Ta4W (space group R-3m, no. 166) (-4.5% uniaxial strain along [11-20], other dimensions held) was studied in r²SCAN (remark: without LO-TO splitting), where its ω_max(Γ) equals 192 1/cm.
BaMgSe2 (space group P6_3/mmc, no. 194) was studied in HSE (remark: without LO-TO splitting), where its ω_max(Γ) equals 279 1/cm.
In3SbSe2 (space group I4/mmm, no. 139) (+2.4% uniaxial strain along [110]) was studied in GGA-PBEsol (remark: without LO-TO splitting), where its ω_max(Γ) equals 156 1/cm.
ThNBr (space group P4/nmm) (-1% biaxial strain in the (001) plane) was studied in HSE (remark: doubtful: it relaxed to a cell whose proportions differ from the given one's by over 8%; without LO-TO splitting), where its ω_max(Γ) equals 623 1/cm.
Li3MoO3F3 (space group R3, no. 146) was studied in GGA-PBEsol (remark: without LO-TO splitting), where its ω_max(Γ) equals 917 1/cm.
Within r²SCAN+rVV10, AgGaSSe (space group C2/m, no. 12) (remark: without LO-TO splitting) is found to have an ω_max(Γ) of 389 1/cm.
SrCaSi (space group P4_2/mmc, no. 131) was studied in r²SCAN (remark: without LO-TO splitting), where its ω_max(Γ) equals 233 1/cm.
Within GGA-PBEsol, MgZn2O3 (space group I-4m2, no. 119) (remark: without LO-TO splitting) is found to have an ω_max(Γ) of 579 1/cm.
Within HSEsol+SOC, W2Al (space group I4/mmm, no. 139) (remark: without LO-TO splitting) is found to have an ω_max(Γ) of 358 1/cm.
Within GGA-PBEsol, HfSn2GeO8 (space group C2/m, no. 12) (remark: without LO-TO splitting) is found to have an ω_max(Γ) of 766 1/cm.
Within GGA-PBEsol, CGe2Si2 (space group Imm2, no. 44) (remark: without LO-TO splitting) is found to have an ω_max(Γ) of 582 1/cm.
KY2BiO6 (space group R3, no. 146) (at 8 GPa) was studied in r²SCAN (remark: without LO-TO splitting), where its ω_max(Γ) equals 671 1/cm.
Ca3NSb (space group Pm-3m) (at 1.5 GPa) was studied in GGA-PBEsol (remark: without LO-TO splitting), where its ω_max(Γ) equals 332 1/cm.
Within GGA-PBEsol, TiCo7 (space group Fm-3m) (on the lattice of TiRh7) (remark: doubtful; without LO-TO splitting) is found to have an ω_max(Γ) of 171 1/cm.
Within PET-OMAD-S (machine-learned potential), WMo4 (space group C2/m) (remark: without LO-TO splitting) is found to have an ω_max(Γ) of 246 1/cm.
Within GGA-PBEsol, Sr2Li3Al4Si (space group P-4m2) (remark: without LO-TO splitting) is found to have an ω_max(Γ) of 403 1/cm.